First-principles data

When PbCu2BeSe4 (No. 39) is calculated with MACE-MPA-0 (machine-learned potential), the transverse acoustic velocity v_T in polycrystalline form is 1.703 km/s and the Debye temperature (elastic) is 200.8 K.
When AlAg3S4 (No. 7) is calculated with PET-OMat-S (machine-learned potential), the transverse acoustic velocity v_T in polycrystalline form is 1.554 km/s and the Debye temperature (elastic) is 185.9 K.
When Sn2CdMgCs4 (No. 8) is calculated with PET-OMAD-S (machine-learned potential), the transverse acoustic velocity v_T in polycrystalline form is 1.081 km/s and the Debye temperature (elastic) is 101.8 K.
When Al4GaPAs4 (No. 44) is calculated with DFT-PBEsol, the transverse acoustic velocity v_T in polycrystalline form is 3.308 km/s, the Debye temperature (elastic) is 388.8 K and the hole effective mass m_h* harmonically averaged over directions is 0.236 m_e.
When Sn2MgSe3 (No. 12) (C2/m order) is calculated with MACE-MPA-0 (machine-learned potential), the transverse acoustic velocity v_T in polycrystalline form is 1.970 km/s and the Debye temperature (elastic) is 222.2 K.
When hexagonal diamond (C) is calculated with DFT-PBEsol, the transverse acoustic velocity v_T in polycrystalline form is 12.27 km/s and the Debye temperature (elastic) is 2240 K. When C (diamond, Fd-3m) is measured, the transverse speed of sound is 12300 m/s and the Debye temperature is 2200 K (single crystal, calorimetric).
We ran DFT-r2SCAN on Co2NiAl2 (R3m) and found that its transverse acoustic velocity v_T in polycrystalline form is 3.375 km/s and its Debye temperature (elastic) is 494.7 K.
When YSO (No. 1) is calculated with SevenNet-0 (machine-learned potential), the transverse acoustic velocity v_T in polycrystalline form is 2.629 km/s and the Debye temperature (elastic) is 334.1 K.
We ran DFT-PBEsol on NaBa2Sr2B3N6 (Fmmm) and found that its transverse acoustic velocity v_T in polycrystalline form is 2.932 km/s and its Debye temperature (elastic) is 386.4 K.
We ran HISS on LaGe (Cmcm) and found that its transverse acoustic velocity v_T in polycrystalline form is 2.728 km/s and its Debye temperature (elastic) is 300.2 K.
We ran DFT-PBEsol on CuMn7O8 (No. 123) (remark: not the ground state) and found that its transverse acoustic velocity v_T in polycrystalline form is 2.273 km/s and its Debye temperature (elastic) is 352.1 K.
We ran DFT-r2SCAN on Ni2PdPtMn2 (No. 123) and found that its transverse acoustic velocity v_T in polycrystalline form is 2.546 km/s and its Debye temperature (elastic) is 356.9 K.
We ran DFT-HSE06 on Al8P5As3 (No. 38) (on the lattice of Al8P5Sb3) and found that its transverse acoustic velocity v_T in polycrystalline form is 4.179 km/s and its Debye temperature (elastic) is 478.6 K.
When VCu3Se2Te2 (No. 160) is calculated with MACE-MPA-0 (machine-learned potential), the transverse acoustic velocity v_T in polycrystalline form is 1.865 km/s and the Debye temperature (elastic) is 211.4 K.
When C2H10N2OSe3W (No. 14) is calculated with rVV10, the transverse acoustic velocity v_T in polycrystalline form is 1.572 km/s and the Debye temperature (elastic) is 226.0 K.
When Fe4Ir2GaGe (P-4m2) is calculated with DFT-PBEsol, the transverse acoustic velocity v_T in polycrystalline form is 2.343 km/s and the Debye temperature (elastic) is 338.6 K.
When Ru2Cr2Ti2ZrHf (No. 115) is calculated with DFT-r2SCAN (remark: doubtful), the transverse acoustic velocity v_T in polycrystalline form is 2.939 km/s and the Debye temperature (elastic) is 387.0 K.
We ran MACE-MPA-0 (machine-learned potential) on Ga2ZnIr2Co2Fe (No. 42) and found that its transverse acoustic velocity v_T in polycrystalline form is 2.521 km/s and its Debye temperature (elastic) is 357.0 K.
We ran MACE-MPA-0 (machine-learned potential) on K3CsS2 (No. 122) and found that its transverse acoustic velocity v_T in polycrystalline form is 1.868 km/s and its Debye temperature (elastic) is 184.5 K.
When Co2P (Fm-3m) is calculated with DFT-r2SCAN, the transverse acoustic velocity v_T in polycrystalline form is 4.117 km/s and the Debye temperature (elastic) is 612.4 K.
When Fe2CdO4 (No. 74) is calculated with DFT-r2SCAN, the transverse acoustic velocity v_T in polycrystalline form is 3.228 km/s and the Debye temperature (elastic) is 476.9 K.
When Ge2SnSiO8 (No. 47) is calculated with DFT-PBEsol, the transverse acoustic velocity v_T in polycrystalline form is 4.630 km/s and the Debye temperature (elastic) is 718.0 K.
We ran PET-OMat-S (machine-learned potential) on HfPd6Ag (Amm2) and found that its transverse acoustic velocity v_T in polycrystalline form is 2.090 km/s and its Debye temperature (elastic) is 277.1 K.
We ran DFT-PBEsol on BiRuCeO (No. 129) and found that its transverse acoustic velocity v_T in polycrystalline form is 1.876 km/s and its Debye temperature (elastic) is 234.8 K.